At the RPBE level, rhombohedral AgAu4 [R-3m] shows a cell volume per atom of 19 Å³/atom.